Q: What does r²SCAN give for monoclinic Mg₃ZnAl(110) in #12 (12.5 Å thin film)?
A: The vacuum work function is 3.7 eV.

Q: What does PBEsol give for rhombohedral LaRhCuZn(11-20) in #160 (4.3 Å thin film)?
A: The vacuum work function is 3.9 eV.

Q: What does r²SCAN+D4 give for Cd substituting for Ga (next to 1 Ga and 3 Se) in a sheet of Ga3TeSeS (1 in 18) (remark: doubtful: the k-mesh, or the interpolation on it, may be too coarse)?
A: The vacuum work function is 5.4 eV.

Q: What does r²SCAN give for monoclinic ZrTiNbN₃(010) in #15 (14.0 Å thin film)?
A: The vacuum work function is 2.8 eV.

Task: estimate the PBEsol result for tetragonal Nb₆MoRu(100) in #139 (11.3 Å thin film).
Answer: vacuum work function 4.4 eV

Task: estimate the PBEsol result for orthorhombic Zr₄N(110) in #64 (8.4 Å thin film).
Answer: vacuum work function 3.2 eV

Q: What does vdW-DF3-opt2 give for tetragonal ScZr₄In₅(101) in #123 (9.3 Å thin film)?
A: The vacuum work function is 3.9 eV.

Q: What does HSE06 give for monoclinic Ru₅Rh(100) in #12 (12.3 Å thin film)?
A: The vacuum work function is 5.1 eV.